monoclinic HfO2 (space group P21/c), Ba on Hf's site next to interstitial Cu, charge 0, spin 1/2, about C1 symmetry, nucleus: Cu with 4 O at 1.90 to 1.93 Å and 2 Hf at 2.55 to 2.56 Å, part of the defect and with the most spin by HSE06 (remark: transition-metal guests' couplings missed their lab check; much of the isotropic part may be the PAW potential's error; the orbital term is left out, and may be large) → principal value of A(⁶³Cu) closest to zero -123 MHz, ⁶³Cu principal hyperfine coupling constant (intermediate in magnitude) -127 MHz, largest-magnitude principal ⁶³Cu HFCC -889 MHz, core spin-polarization contribution to A_iso(⁶³Cu) -190 MHz